Calculated properties

[DFT-PBE] PdCuTi4 intermetallic (No. 123): formation enthalpy = 0.24 eV/atom
[SCAN] NbSe2, sheet, +1.2% biaxial strain in its plane: work function φ = 5.69 eV
[DFT-r2SCAN] HfTiO4 (hafnium titanium oxide) (No. 115), at p = 3 GPa: (V − V_0)/V_0 = -1.549 %
[PW91] PbCd3Se2Te2 (No. 8): calculated E_gap = 0.83 eV